At the PBE level, beta-lithium orthophosphate [#31] (ε_biax = +1.5% in the (100) plane) shows a longest P bond length in the first coordination shell of 1.564 angstrom and a relative change in the (100) interplanar spacing of -1.035 %. At the PBEsol level, ordered In0.25Al0.75P [#6] (at a pressure of 1.5 GPa) shows a longest P bond length in the first coordination shell of 2.520 angstrom and a volumetric change of -1.762 %. According to PBE, Sr2Zr2P3Cl3 [Amm2] (at 1 GPa) has a longest P bond length in the first coordination shell of 2.561 angstrom and a volumetric change of -3.540 %. At the PBEsol level, Al3PAs2 [#36] shows a longest P bond length in the first coordination shell of 2.384 angstrom. At the PBE level, BaPbPI [#25] shows a longest P bond length in the first coordination shell of 3.108 angstrom. At the PBE level, K2MnPI [Ima2] (+1% biaxial strain in the (100) plane) (remark: not the ground state) shows a longest P bond length in the first coordination shell of 2.368 angstrom and a relative change in the (100) interplanar spacing of -0.621 %. According to PBEsol, In4PAs2Sb [#6] (ε_biax = -0.75% in the (001) plane) has a longest P bond length in the first coordination shell of 2.603 angstrom and a relative change in the (001) interplanar spacing of 0.485 %. At the PBE level, CuRu2P2I2 [F-43m] (+1% uniaxial strain along [111]) (remark: doubtful) shows a longest P bond length in the first coordination shell of 2.454 angstrom and an avg. transverse strain ε_T of -0.215 %. According to PBEsol, Ga4P2SbAs [#8] (ε_biax = +2.4% in the (001) plane) has a longest P bond length in the first coordination shell of 2.462 angstrom and a relative change in the (001) interplanar spacing of -1.716 %. At the r²SCAN level, Ga3AlN2P2 [Cm] (-2.4% uniaxial strain along [010]) shows a longest P bond length in the first coordination shell of 2.342 angstrom and an avg. transverse strain ε_T of 0.579 %. At the PBEsol level, GaAl3P2As2 [Pm] (+0.8% uniaxial strain along [001]) shows a longest P bond length in the first coordination shell of 2.397 angstrom and an avg. transverse strain ε_T of -0.201 %. At the LDA level, Ga3Al3N2P4 [#8] (ε_biax = +0.8% in the (010) plane) shows a longest P bond length in the first coordination shell of 2.446 angstrom and a relative change in the (010) interplanar spacing of -0.542 %. At the r²SCAN level, In4Al2P3Sb3 [#8] (uniaxial strain ε = +1.2% along [100]) shows a longest P bond length in the first coordination shell of 2.611 angstrom and an avg. transverse strain ε_T of -0.323 %. According to PBE, Ge3N2P2 [#6] (ε_biax = -2% in the (001) plane) has a longest P bond length in the first coordination shell of 2.585 angstrom and a relative change in the (001) interplanar spacing of 2.479 %. At the PBE level, tungsten diphosphide [#36] (ε_biax = -1% in the (100) plane) shows a longest P bond length in the first coordination shell of 2.155 angstrom and a relative change in the (100) interplanar spacing of 0.653 %. According to r²SCAN, ordered TaAs0.5P0.5 [#44] (ε_biax = -2% in the (001) plane) has a longest P bond length in the first coordination shell of 2.527 angstrom and a relative change in the (001) interplanar spacing of 2.005 %.